DFT results

Compound & Theory & C···C distance in the TS, breaking bond [Å] & Magnitude of the imaginary frequency at the transition state in the rigid-slab approximation [cm⁻¹] & net adsorbate charge at the transition state from Bader analysis [e] & ZPE(TS) − ZPE(reactant state) [eV] \\
\hline
breakdown of CC(CF3)O already adsorbed on iridium (111) into CF3CO* and adsorbed C & rev-vdW-DF2 & 2.04 & 251 & -0.77 & -0.04 \\